Task: estimate the linear response in r2SCAN result for CaRhIn4 (Pmma).
Answer: λep 0.21

Task: estimate the linear response in r2SCAN result for Sc2Mg3Ni2 (Cmmm).
Answer: λep 0.32

Task: estimate the linear response in r2SCAN result for Li4ScPd3 (Immm).
Answer: λep 0.29

Task: estimate the linear response in r2SCAN result for Na3Ag3Ga8 (Immm).
Answer: λep 0.52